{"formula": "stannite-type GaZn2CuSe4", "xc": "HSE06", "calculated minimum vertical gap between the valence and conduction bands [eV]": 1.76, "ρ_calc [g/cm3]": 5.31, "formation energy ΔEcp relative to the most competing phases [meV per atom]": 3}